DFT results

- LaPd3S4 (space group Pm-3n): DFT (r2SCAN) logarithmic mean energy of the phonons that couple 13.9 meV, London penetration depth without defects in r2SCAN 96 nm, coherence length without defects in r2SCAN 563 nm, product of λ and the phonons' mean square energy in r2SCAN 189 meV²
- orthorhombic NbCuSi (space group Pnma), spin-orbit: if heavy: DFT (r2SCAN) logarithmic mean energy of the phonons that couple 22.1 meV, product of λ and the phonons' mean square energy in r2SCAN, with any correction for spin-orbit coupling 57 meV²
- CaZrAs2 (space group R-3m): DFT (PBEsol) logarithmic mean energy of the phonons that couple 18.9 meV, product of λ and the phonons' mean square energy 82 meV²
- Mo$_{2}$GaC MAX phase (space group P6$_{3}$/mmc): DFT (PBEsol) logarithmic mean energy of the phonons that couple 21.9 meV, London penetration depth without defects 49 nm, coherence length without defects 61 nm, spread of the superconducting gap over the Fermi surface 55 %, product of λ and the phonons' mean square energy 762 meV²
- orthorhombic Nd$_{5}$AsSe$_{4}$ (space group Immm), spin-orbit: if heavy: DFT (r2SCAN) logarithmic mean energy of the phonons that couple 10.8 meV, London penetration depth without defects in r2SCAN, with any correction for spin-orbit coupling 45 nm, coherence length without defects in r2SCAN, with any correction for spin-orbit coupling 487 nm, spread of the superconducting gap over the Fermi surface in r2SCAN, with any correction for spin-orbit coupling 67 %, product of λ and the phonons' mean square energy in r2SCAN, with any correction for spin-orbit coupling 92 meV²
- hexagonal Ti$_{2}$InC (space group P6$_{3}$/mmc): DFT (PBEsol) logarithmic mean energy of the phonons that couple 30.6 meV, product of λ and the phonons' mean square energy 206 meV²
- orthorhombic NbNiSi (space group Pnma), spin-orbit: if heavy: DFT (r2SCAN) logarithmic mean energy of the phonons that couple 19.7 meV, London penetration depth without defects in r2SCAN, with any correction for spin-orbit coupling 91 nm, coherence length without defects in r2SCAN, with any correction for spin-orbit coupling 180 nm, spread of the superconducting gap over the Fermi surface in r2SCAN, with any correction for spin-orbit coupling 54 %, product of λ and the phonons' mean square energy in r2SCAN, with any correction for spin-orbit coupling 268 meV²
- monoclinic MoPd$_{7}$ (space group C2/m), spin-orbit: if heavy: DFT (r2SCAN) logarithmic mean energy of the phonons that couple 15.9 meV, product of λ and the phonons' mean square energy in r2SCAN, with any correction for spin-orbit coupling 76 meV²
- orthorhombic HfTcB$_{2}$ (space group Pnma): DFT (PBEsol) logarithmic mean energy of the phonons that couple 28.9 meV, London penetration depth without defects 96 nm, coherence length without defects 508 nm, product of λ and the phonons' mean square energy 710 meV²
- Ti8CN3 (space group Cmmm), spin-orbit: if heavy: DFT (r2SCAN) logarithmic mean energy of the phonons that couple 32.6 meV, product of λ and the phonons' mean square energy in r2SCAN, with any correction for spin-orbit coupling 492 meV²
- tetragonal NbSiAs (space group P4/nmm): DFT (PBEsol) logarithmic mean energy of the phonons that couple 20.1 meV, product of λ and the phonons' mean square energy 116 meV²
- cubic Pd$_{3}$PtIn$_{4}$ (space group Im$\bar{3}$m): DFT (r2SCAN) logarithmic mean energy of the phonons that couple 6.3 meV, London penetration depth without defects in r2SCAN 35 nm, coherence length without defects in r2SCAN 518 nm, spread of the superconducting gap over the Fermi surface in r2SCAN 85 %, product of λ and the phonons' mean square energy in r2SCAN 50 meV²
- orthorhombic Ca$_{3}$Pd$_{4}$Ge$_{4}$ (space group Immm), spin-orbit: if heavy: DFT (r2SCAN) logarithmic mean energy of the phonons that couple 13.8 meV, London penetration depth without defects in r2SCAN, with any correction for spin-orbit coupling 62 nm, coherence length without defects in r2SCAN, with any correction for spin-orbit coupling 3814 nm, product of λ and the phonons' mean square energy in r2SCAN, with any correction for spin-orbit coupling 100 meV²
- Y2AlS (space group Cmcm): DFT (PBEsol) logarithmic mean energy of the phonons that couple 11.3 meV, London penetration depth without defects 75 nm, coherence length without defects 1775 nm, product of λ and the phonons' mean square energy 144 meV²
- rhombohedral tetratin triphosphide (space group R$\bar{3}$m): DFT (PBEsol) logarithmic mean energy of the phonons that couple 16.7 meV, London penetration depth without defects 46 nm, coherence length without defects 3168 nm, product of λ and the phonons' mean square energy 176 meV²